DFT results

Be<sub>2</sub>CuGaSe<sub>4</sub> (space group I-42m, tetragonal) by DFT-PBEsol => hole effective mass (harmonic mean over directions) 0.339 m₀, VRH shear modulus G 39.15 GPa, E<sub>VRH</sub> 100.2 GPa, C<sub>11</sub> 110.3 GPa, C<sub>12</sub> 57.21 GPa, C<sub>13</sub> 59.08 GPa